{"compound": "LaBiIn2O6", "space_group": "No. 31", "method": "GGA-PBEsol", "mixing energy relative to BiInO3 and LaInO3 in the Pnma structure [meV atom⁻¹]": 3.384}
{"compound": "LaBi3In4O12", "space_group": "No. 6", "method": "r²SCAN-L", "remark": "doubtful: it includes the strain energy of another functional's geometry", "mixing energy relative to BiInO3 and LaInO3 in the Pnma structure [meV atom⁻¹]": 1.672}